Calculated properties

| formula | case | functional | remark | energy relative to the mean of the two neighbouring charge states (positive if this form is never stable) [eV] |
|---|---|---|---|---|
| low-density a-InGaZnO4 (ρ = 4.75 g/cm³) | O vacancy (charge +1; the missing O was bonded to 1 In and 2 Ga; nearest metals Ga at 1.9 Å, In at 2.2 Å, Ga at 2.6 Å, Zn at 3.2 Å and Zn at 3.3 Å) | HSE | not checked against measurements; a learned potential made the glass | 0.64 |